crystal & symmetry & system & method & remark & result \\
\hline
L12 TaRh3 & Pm-3m & Al substituting for Rh, 16.7% Al & HSE06 & - & average DOS within approximately ±0.4 eV of the Fermi level 0.335 states/eV per atom \\
Mn$_{4}$Fe$_{2}$PbSi & #115 & - & SOGGA11 & doubtful & average DOS within approximately ±0.4 eV of the Fermi level 0.991 states/eV per atom; spin polarisation near the Fermi level 45.53 %; maximum atom-resolved spin moment 2.740 μ_B \\
Mg$_{3}$IrCu$_{2}$ & #164 & - & optB88-vdW & - & average DOS within approximately ±0.4 eV of the Fermi level 0.334 states/eV per atom \\
ordered SnS$_{0.5}$Se$_{0.5}$Te & #12 & neutral S$_\text{Sn}$ (next to 2 Se and 4 Te), cell size N$_{atoms}$ = 36 & LDA & - & average DOS within approximately ±0.4 eV of the Fermi level 0.307 states/eV per atom \\
RhNiAl$_{2}$ & #123 & - & HSE06 & doubtful: the average over energy may be far from the value at the Fermi level itself, and can even change the other way & average DOS within approximately ±0.4 eV of the Fermi level 0.373 states/eV per atom \\
Mg$_{4}$Au$_{2}$Zn & #166 & - & HSE06 & - & average DOS within approximately ±0.4 eV of the Fermi level 0.274 states/eV per atom \\
Ba3SrNi2Bi2O12 & P-4m2 & - & r2SCAN & - & average DOS within approximately ±0.4 eV of the Fermi level 0.175 states/eV per atom; ΔE$_{mix}$ vs. Fm-3m Ba$_{2}$NiBiO$_{6}$ and Fm-3m Sr$_{2}$NiBiO$_{6}$ 1.496 meV per atom \\
Ag$_{5}$Al & #123 & - & PBEsol & - & average DOS within approximately ±0.4 eV of the Fermi level 0.276 states/eV per atom \\
Pt$_{6}$Pd$_{2}$Cu & #187 & - & LDA (VWN) & - & average DOS within approximately ±0.4 eV of the Fermi level 1.328 states/eV per atom \\
ordered Hf$_{0.25}$Zr$_{0.5}$Ti$_{1.25}$N & #25 & - & HSE06 & - & average DOS within approximately ±0.4 eV of the Fermi level 0.360 states/eV per atom \\
Ca$_{6}$Ag$_{16}$N & #229 & neutral Va$_\text{Ag}$ (12-fold site), cell size N$_{atoms}$ = 46 & PBEsol & - & average DOS within approximately ±0.4 eV of the Fermi level 0.374 states/eV per atom \\
LaVOSe2 & C2/m & Mn substituting for V (12-fold site), 1 in 6 & SOGGA & - & average DOS within approximately ±0.4 eV of the Fermi level 0.560 states/eV per atom; spin polarisation near the Fermi level 90.68 %; total spin magnetic moment of the cell 14.12 μ_B; maximum atom-resolved spin moment 3.812 μ_B \\